Simulation summary

DFT-r2SCAN run on HfP2Sb2Zr3 [P3m1, trigonal] finished: bulk modulus = 122 GPa
optPBE-vdW run on Ge2HfTi2 [P4/mbm, tetragonal] finished: calculated band gap = 0.00 eV
DFT-PBEsol run on SeTe2Zn3 [Cc, monoclinic] (remark: without LO-TO splitting) finished: highest zone-center phonon = 210 cm-1
PET-OMat-S (machine-learned potential) run on Ti2VGe2 [P4/mbm] finished: volume = 15.5 Å³/atom
DFT-HSE06 run on Al2Ni3 (100) surface [Fdd2, orthorhombic], 6.3 Å slab (remark: doubtful: it includes the strain energy of another functional's geometry) finished: surface energy = 2.04 J/m2
PBEsol+DMFT run on D03 Fe3Ga [Fm-3m, cubic] finished: largest lasting moment of a d shell in the paramagnet = 2.353 μB, largest instantaneous moment of a d shell = 2.631 μB
mTASK run on Mo3Si4 [I4/mmm, tetragonal] finished: density of states within about 0.4 eV of the Fermi level = 0.235 states/eV per atom
DFT-HSE06 run on Ca3CuRh (001) surface [Pmmn, orthorhombic], 6.5 Å slab (remark: doubtful: it includes the strain energy of another functional's geometry) finished: surface energy = 0.49 J/m2
DFT-HSE06 run on PbZrO3 (lead zirconate) [P21/c, monoclinic] finished: calculated widest gap near the Fermi level = 3.965 eV, calculated gap between filled and empty levels = 3.965 eV
LAK run on Al2Te3 (aluminum telluride) [Cc, monoclinic], (010) slab, 19.0 Å slab finished: electron affinity = 3.75 eV
DFT-PBEsol run on Ga2InP3 [P2, monoclinic], neutral O(i) defect, pure-element reservoirs, 24-atom supercell finished: formation energy = -1.42 eV
DFT-r2SCAN run on Al6Nb3Pt6Ti [Pmm2, orthorhombic] finished: mean distance from Ti to its 12 nearest neighbours = 2.782 Å
optB88-vdW run on La6P5S (010) surface [C2/m, monoclinic], 6.3 Å slab finished: density of states within about 0.2 eV of the Fermi level = 0.547 states/eV per atom
DFT-HSE06 run on ordered Hg0.5Zn0.5Te [P1, triclinic] finished: calculated widest gap near the Fermi level = 0.842 eV, calculated gap between filled and empty levels = 0.842 eV
r2SCAN+SOC run on AsSi2Sr5 [Fmmm, orthorhombic] finished: density of states within about 0.4 eV of the Fermi level = 0.307 states/eV per atom
DFT-r2SCAN run on B2Co5Ni [C2, monoclinic] finished: mean distance from Ni to its 2 nearest neighbours = 2.066 Å, mean distance from Co to its 2 nearest neighbours = 2.113 Å
r2SCAN+SOC run on AuNb8 (101) surface [I4/mmm, tetragonal], 12.7 Å slab finished: work function = 3.63 eV
Stillinger-Weber (force field) run on CdHg3SSe3 [R3m, rhombohedral] finished: transverse speed of sound in a polycrystal = 1.753 km/s, elastic Debye temperature = 194.1 K
MGGAC run on Ba2LaTaO6 [R-3], Lu substituting for Ta, 1 in 4 (remark: doubtful: the moment doesn't fit the electron count, so bands are partly filled on this k-mesh) finished: net spin moment of the cell = 1.654 μB, largest spin moment on one atom = 0.192 μB
DFT-r2SCAN run on famatinite-type AsCu3Se4, Br(Se) defect, 1 out of 16 finished: lattice constant a = 5.555 Å, lattice constant c = 11.22 Å, mean distance from the doped site to its 4 nearest neighbours = 2.647 Å, change in volume per atom = 0.994 %
N12 run on Ca2Pt2Sn (100) surface [Immm, orthorhombic], 4.4 Å slab (remark: doubtful: it includes the strain energy of another functional's geometry) finished: surface energy = 0.95 J/m2
DFT-r2SCAN run on C2TaZr (010) surface [Pmmn, orthorhombic], 6.8 Å slab finished: surface energy = 1.57 J/m2
DFT-r2SCAN run on Al3Ga2RuSc3 [P31m, trigonal] finished: lattice constant a = 6.632 Å, lattice constant c = 4.151 Å
DD-PBE0 run on As2Cs2Ge [Ibam, orthorhombic], Te(As) defect, 1 out of 12 finished: calculated gap between filled and empty levels = 0.842 eV, net spin moment of the cell = 1 μB, largest spin moment on one atom = 0.120 μB